Computed values

According to RPBE on r2SCAN geometries, beryllium impurity atoms dissolved in MoP (molybdenum phosphide) (space group No. 187) (chemical-potential range limited by precipitation of the pure elements or by vacancies forming spontaneously, without other compounds as competing phases) (remark: the same calculation in r2SCAN missed its lab check; this route is in doubt) has an equilibrium activation energy of diffusion by Mo vacancies, from its most stable site (Mo-rich) of 7.94 eV and an equilibrium activation energy of diffusion by Mo vacancies, from its most stable site (P-rich) of 4.32 eV.